monoclinic TiWNi2Si4 [P2/m] was studied in DFT-PBE, where its electronic density of states near the Fermi level (within about 0.2 eV) equals 0.461 states/eV per atom. orthorhombic Sr2PtO2S2 [Imm2] (P = 9 GPa) was studied in DFT-PBE (remark: doubtful), where its electronic density of states near the Fermi level (within about 0.2 eV) equals 0.093 states/eV per atom. An ultrathin sheet of Ge2Sb2S5 (fixed Ge2Al2S5 cell) was studied in DFT-r2SCAN, where its electronic density of states near the Fermi level (within about 0.2 eV) equals 0.073 states/eV per atom. monoclinic Ti2Ni2GeSi3 [Pm] was studied in DFT-r2SCAN, where its electronic density of states near the Fermi level (within about 0.2 eV) equals 0.580 states/eV per atom. hexagonal MoNbSe4 [P-6m2] (P = 2 GPa) was studied in DFT-PBEsol, where its electronic density of states near the Fermi level (within about 0.2 eV) equals 0.445 states/eV per atom. Within WC, V2O5 [I4/mmm] is found to have an electronic density of states near the Fermi level (within about 0.2 eV) of 0.299 states/eV per atom. tetragonal Ca2CdH6 [I4/mmm] (fixed Ca2HgH6 cell) was studied in AM05, where its electronic density of states near the Fermi level (within about 0.2 eV) equals 0.019 states/eV per atom. Zr2AgNi [P4/mmm] was studied in DFT-r2SCAN, where its electronic density of states near the Fermi level (within about 0.2 eV) equals 1.040 states/eV per atom and its average band velocity magnitude at EF equals 4.105 10⁵ m/s. Within DFT-PBE, RuCu3 [P-6m2] is found to have an electronic density of states near the Fermi level (within about 0.2 eV) of 0.771 states/eV per atom and an average band velocity magnitude at EF of 4.461 10⁵ m/s. Within LDA (VWN), rhombohedral Ti2CNb [R-3m] (P = 2 GPa) is found to have an electronic density of states near the Fermi level (within about 0.2 eV) of 1.044 states/eV per atom and an average band velocity magnitude at EF of 2.735 10⁵ m/s. tetragonal CuO [P42/mmc] was studied in revTPSS, where its electronic density of states near the Fermi level (within about 0.2 eV) equals 0.554 states/eV per atom and its average band velocity magnitude at EF equals 3.005 10⁵ m/s. hexagonal RhCo [P-6m2] was studied in DFT-PBE (remark: doubtful), where its electronic density of states near the Fermi level (within about 0.2 eV) equals 1.139 states/eV per atom. Within DFT-PBE, tetragonal CoNiSi4 [P4/mmm] (-3% (001) biaxial strain) is found to have an electronic density of states near the Fermi level (within about 0.2 eV) of 0.181 states/eV per atom. Within PBEsol+D3(BJ), rhombohedral Zn2BiBr [R3m] is found to have an electronic density of states near the Fermi level (within about 0.2 eV) of 0.167 states/eV per atom. Within DFT-PBEsol, monoclinic PtNi3SiGe3 [Pm] (-1.6% (001) biaxial strain) is found to have an electronic density of states near the Fermi level (within about 0.2 eV) of 0.343 states/eV per atom, an energy relative to the unstrained structure of 6.019 meV per atom and a mean in-plane stress (negative in compression) of -4.314 GPa. Within DFT-PBEsol, hexagonal Ti2P4Se [P-6m2] is found to have an electronic density of states near the Fermi level (within about 0.2 eV) of 0.604 states/eV per atom. Within DFT-PBE, orthorhombic LaAlRu [Imma] (+2.25% (001) biaxial strain) is found to have an electronic density of states near the Fermi level (within about 0.2 eV) of 0.639 states/eV per atom, an energy relative to the unstrained structure of 6.647 meV per atom and a mean in-plane stress (negative in compression) of 2.492 GPa. trigonal AgCuPt [P3m1] was studied in LDA (VWN), where its electronic density of states near the Fermi level (within about 0.2 eV) equals 0.355 states/eV per atom and its average band velocity magnitude at EF equals 8.627 10⁵ m/s. Within DFT-PBEsol, tetragonal HfZr4N5 [I4/m] is found to have an electronic density of states near the Fermi level (within about 0.2 eV) of 0.317 states/eV per atom. tetragonal BaMnPAs [I4/mmm] (+1.6% (110) biaxial strain) was studied in DFT-PBEsol (remark: doubtful), where its electronic density of states near the Fermi level (within about 0.2 eV) equals 0.396 states/eV per atom and its energy relative to the unstrained structure equals 4.763 meV per atom. Within DFT (LDA), ZrTaGe2Si2 [C2] is found to have an electronic density of states near the Fermi level (within about 0.2 eV) of 0.259 states/eV per atom. Within revTPSS, hexagonal CdNi2Si [P63/mmc] is found to have an electronic density of states near the Fermi level (within about 0.2 eV) of 0.481 states/eV per atom. tetragonal WP [I41md] (+3% [100] uniaxial strain) was studied in DFT-r2SCAN, where its electronic density of states near the Fermi level (within about 0.2 eV) equals 0.484 states/eV per atom and its average band velocity magnitude at EF equals 5.181 10⁵ m/s. Cr2HF [P-4m2] (at 6 GPa) was studied in DFT-r2SCAN (remark: not the ground state), where its electronic density of states near the Fermi level (within about 0.2 eV) equals 0.658 states/eV per atom, its average band velocity magnitude at EF equals 2.129 10⁵ m/s, its spin polarisation in the vicinity of the Fermi level equals 55.20 % and its max. atomic spin moment ms equals 2.683 Bohr magnetons.